Calculated properties

SnNb2O5 in P1; r2SCAN+rVV10; formation energy -2.50 eV/atom
Ba2NiTe3O12 in R-3m; r2SCAN+U; formation energy -1.72 eV/atom
MgBe2P2 in P-3m1; SCAN; formation energy -0.59 eV/atom
MnCo4Al3 in Im-3m; DFT-r2SCAN; formation energy -0.42 eV/atom
TiNb2S4 in Pmma; r2SCAN+rVV10; formation energy -1.47 eV/atom
TbZrVO6 in P-1; DFT-r2SCAN; formation energy -3.40 eV/atom
CsBeVS3 in P63/mmc; DFT-r2SCAN; formation energy -1.11 eV/atom
Sn3GeTe4 in R3m; r2SCAN+rVV10; formation energy -0.21 eV/atom
Fe2AlSi in P21; DFT-r2SCAN; formation energy -0.24 eV/atom
Zn2CoMnO4 in P3m1; r2SCAN+U; formation energy -1.65 eV/atom
NbMnAuSnSi in P2_1/m; DFT-r2SCAN; formation energy -0.23 eV/atom
Mn2SnBi in Pnma; DFT-r2SCAN; formation energy -0.01 eV/atom
NiSi2 in Fm-3m; DFT-r2SCAN; formation energy -0.35 eV/atom; vs observed: formation enthalpy -86.5 kJ/mol (298 K)
HfMn in C2/m; DFT-r2SCAN; formation energy -0.09 eV/atom
TaZn in R-3m; DFT-r2SCAN; formation energy -0.14 eV/atom
ThMo2N5 in Pmmn; DFT-r2SCAN; formation energy -0.92 eV/atom